Calculated properties

ErPdSb (F4̄3m); r2SCAN; K0: 101 GPa
AgBa₁₂Lu₂₃O₄₈ (Pm); HSE06; bandgap calculated with spin–orbit coupling (SOC): 1.55 eV
O₆ReTa(010) surface (P2₁); r2SCAN (remark: may be polar); E_surf: 0.7 J m-2
Ba₃Cl₂O₅Sc₂ (I4/mmm); HSE06; calculated VBM–CBM gap: 5.2 eV
Br₂C₃ScZr₃(001) surface (P2/m); PBEsol; E_surf: 0.0 J m-2
Ag3InF6 (R-3); r2SCAN; ε∞ (r2SCAN): 3.07
Ir₃Os₃W₂ (P2₁/m); PBEsol; magnetic moment: 0.0 Bohr magnetons per atom
AgNb₃O₁₂Th₂ (C2/c); r2SCAN; K0: 117 GPa
magnesium selenide (P6₃/mmc); HSE06; calculated VBM–CBM gap: 2.9 eV [expt.: MgSe (zinc blende, F-43m): band gap = 4.05 eV (300 K)]
Al₂F₂O₄Si (Pnma); DD-r²SCANH; excess of the smallest direct bandgap over the fundamental bandgap at the DD-r2SCANH level: 0.00 eV
BaSc3Ru2Ge (P4/nmm); r2SCAN; E_surf for the lowest-energy termination of the most easily formed face: 0.24 J m-2; work function ϕ of the energetically favoured termination of the easiest-to-form crystal face: 1.76 eV
F₇O₁₁Rb₆SbTe₅ (P1̄); r²SCAN+rVV10; cell volume per atom: 19 Å^3/atom